formula, symmetry, system, observed, theory, result
orthorhombic HfSi2O6, C222, "[001], [100] shear strain component = +3%", -, HSE06@PBE, calculated Eg (direct) 6.882 eV
Sb4S3SeTe2, -, "isolated sheet, uniaxial strain of -1.2% in the sheet plane, transverse to the shortest primitive vector", -, PET-MAD-S 1.6+D3(BJ) (machine-learned potential), strain energy per atom 0.448 meV/atom; uniaxial membrane stress (negative in compression) -0.379 N/m
rhombohedral manganous oxide, R-3m, -, "ordered moment 4.45 μB (AF rB1 (rhombohedrally distorted B1), for Mn)", PBEsol+U, maximum spin magnetic moment on a single atom 4.579 Bohr magnetons
hexagonal HfCu, P-6m2, -, -, DFT (PBEsol), formation energy per atom 0.18 eV/atom
rock salt lead monotelluride, -, -, "Poisson's ratio 0.27 (cubic, polycrystal, 293 K), longitudinal speed of sound 2.807 km/s, transverse speed of sound 1610 m/s (300 K, ultrasonic pulse-echo), Debye temperature 125 K (cubic, single crystal)", r2SCAN meta-GGA, νH 0.244; longitudinal wave speed cL in a polycrystal 3.146 km/s; shear sound speed (polycrystalline) 1.830 km/s; Debye temperature (elastic) 185.3 K
orthorhombic KLaRu2O6, Amm2, biaxially strained by +3.6% in the (001) plane, -, MACE-MPA-0 (machine-learned potential), cell volume per atom 13.1 Å³/atom
monoclinic TaNbO5, P21/m, "[001], [010] shear strain component = +0.75%", -, DFT (PBEsol), average distance from each atom to its closest neighbor 1.888 Å; minimum distance from O to its nearest neighbors 1.799 Å; longest O bond length in the first coordination shell 2.194 Å
orthorhombic TiGeO4, Cmmm, biaxially strained by -0.5% in the (010) plane, -, DFT (PBEsol), lattice parameter a 6.367 Å; b 6.435 Å; unit-cell parameter c 2.882 Å; crystallographic density Dx 5.189 g/cc; average distance from each atom to its closest neighbor 1.905 Å; minimum distance from O to its nearest neighbors 1.895 Å